Calculated properties

HSE06@PBE run on NaLiAg2In4S8 in C2, no. 5, under biaxial strain of +1.5% in the (001) plane finished: computed VBM–CBM gap = 2.18 eV
DFT-PBE run on chalcopyrite AgAlTe2 finished: computed VBM–CBM gap = 1.17 eV [lab value: band gap = 2.35 eV (chalcopyrite)]
GW (G₀W₀@LDA) run on GaAl2As3 in P3m1, no. 156 finished: computed VBM–CBM gap = 1.63 eV
DFT-HSE06 run on zinc-blende CuCl in F-43m, -1.5% biaxial strain in the (110) plane finished: computed VBM–CBM gap = 2.34 eV [lab value: unstrained CuCl (F-43m): band gap = 3.3 eV (approximate)]
PBE0@PBE run on Cd3ZnSSe3 in Pm, +2.4% biaxial strain in the (001) plane, other dimensions held finished: computed VBM–CBM gap = 2.04 eV
revPBE run on simple cubic Sn, pressurized to 2 GPa finished: computed VBM–CBM gap = 0.00 eV [lab value: Sn (α (gray tin)) at ambient pressure: band gap = 0.0 eV]
DFT-r2SCAN run on InB3N2As2 in R3m, no. 160, pressurized to 16 GPa finished: computed VBM–CBM gap = 0.00 eV
HSE06@PBE run on Ga2AlAs3 in P3m1, no. 156 finished: computed VBM–CBM gap = 1.27 eV
DFT-PBEsol run on Ga3AlN2As2 in Cmm2, no. 35, under biaxial strain of -2% in the (001) plane finished: computed VBM–CBM gap = 0.00 eV
TPSS run on GeBiSb3Te7 in P3m1, no. 156 finished: computed VBM–CBM gap = 0.23 eV
vdW-DF-C09 run on Ba3Al2Pb2 in Immm, no. 71, constrained to the Ba3Al2Sn2 lattice finished: computed VBM–CBM gap = 0.00 eV
HSE06@PBE run on MgBe2N2 in P-3m1, no. 164 finished: computed VBM–CBM gap = 5.44 eV